Calculated properties

formula  space group  case  functional  work function φ [eV]
ε-Ti2N  P42/mnm  (001) surface, 4.6 Å film  RPBE  2.7
NiFe(101̄0) surface  R3̄m  3.6 Å thin film  PBEsol  4.7